Computed values

With rev-vdW-DF2, we obtain for solid Fe(C9H10BN6)2 (C9H10BN6 has SMILES c1cnn([BH-](n2cccn2)n2cccn2)c1) (molecular crystal, space group P42/ncm, 4 formula units per primitive cell) (remark: this method missed its lab check on differences between like compounds; probably too high, as the crystal has no thermal expansion or disorder) a ΔS_subl (T = 298 K, P = 1 bar) of 219 J/(mol K).